crystal & space group & system & theory & remark & result \\
\hline
SnSr₆O₈ & Fm3̄m & N substitutional on O, Wyck. 24e, frac. coords [0.21, 0, 0] & hybrid DFT (HSE06) & further charges may be stable & (3+/2+) thermodynamic transition level above the valence band edge 1.27 eV; (3+/2+) thermodynamic transition level below the conduction band edge 2.70 eV; (2+/0) thermodynamic transition level above the valence band edge 1.40 eV; (2+/0) thermodynamic transition level below the conduction band edge 2.56 eV; (0/1-) thermodynamic transition level above the valence band edge 2.58 eV; (0/1-) thermodynamic transition level below the conduction band edge 1.38 eV \\
ZrHfO₄ & Pc & O monovacancy neighboring a Zr monovacancy, ordered alloy phase & PBE0 & v_Zr can rearrange into a lower defect & binding energy for (V_O–V_Zr)′′ formed from V_O•• + V_Zr′′′′ (energy cost of separating the pair) 3.02 eV; binding energy for (V_O–V_Zr)′′′ formed from V_O• + V_Zr′′′′ (energy cost of separating the pair) 1.71 eV; binding energy for (V_O–V_Zr)′′′′ formed from V_O× + V_Zr′′′′ (energy cost of separating the pair) 0.19 eV \\
K₂Co(HPO₃)₂·2H₂O & C2/m & (201̄) facet, outermost layer K, subsurface O, from the bulk band edges & hybrid DFT (HSE06) & - & EA -0.6 eV \\
3C-SiC & F-43m & Al on Si's site next to B on Si's site & DFT (r2SCAN) & - & (0/1-) thermodynamic transition level above the valence band edge 0.27 eV; (1-/2-) thermodynamic transition level above the valence band edge 0.75 eV \\
Mg₂GeSiN₄ & Pmn2₁ & H interstitial, defect formation energy minimized over growth conditions & r2SCAN with HSE06 band edges & - & defect formation energy ΔH_D,q (q = +1, E_F = E_V) -0.60 eV; defect formation energy ΔH_D,q (q = -1, E_F = E_V) 4.96 eV \\
AlGaV₄N₂ & P6̄m2 & (101̄0) facet, outermost layer Ga (out of V₂Ga), subsurface 2 V (out of V₂Al) and 2 N & DFT (r2SCAN) & - & electron work function 4.0 eV \\
I-WCu₂S₄ & - & Nd substitutional on Cu, defect formation energy minimized over growth conditions & r2SCAN+rVV10 with HSE06 band edges & further charges may be stable & E_form (E_F at midgap) 3.52 eV \\
Y₂Ba₂O₅ & C2/m & Zr substitutional on Y & hybrid DFT (HSE06) & - & (1+/0) thermodynamic transition level above the valence band edge 4.31 eV; (1+/0) thermodynamic transition level below the conduction band edge 0.04 eV \\